DFT results

orthorhombic Ba₂SrGa₂ in Immm, orthorhombic by r2SCAN → real part ε1 of the complex permittivity for 633 nm light -0.66, ε″(633 nm) 13
orthorhombic Mn₂Co₃Zn₃ in Pmmm, orthorhombic by r2SCAN → real part ε1 of the complex permittivity for 633 nm light -5.2, ε″(633 nm) 22
hexagonal WMo₃Te₂S₆ in P6̄m2, hexagonal by r²SCAN+rVV10 → real part ε1 of the complex permittivity for 633 nm light 17, ε″(633 nm) 8.0
orthorhombic HfPdAl₂ in Cmcm, orthorhombic by r2SCAN → real part ε1 of the complex permittivity for 633 nm light 0.93, ε″(633 nm) 24
orthorhombic DyGa in Cmcm, orthorhombic by r2SCAN → real part ε1 of the complex permittivity for 633 nm light 2.5, ε″(633 nm) 15
tetragonal BaMg₂Si₂ in P4/nmm, tetragonal by r2SCAN → real part ε1 of the complex permittivity for 633 nm light 13, ε″(633 nm) 15
monoclinic La₆As₃P₂Te in C2/m, monoclinic by r²SCAN+rVV10 → real part ε1 of the complex permittivity for 633 nm light 9.5, ε″(633 nm) 7.6
cubic HfZrRhPd in F4̄3m, cubic by r2SCAN → real part ε1 of the complex permittivity for 633 nm light -7.5, ε″(633 nm) 6.7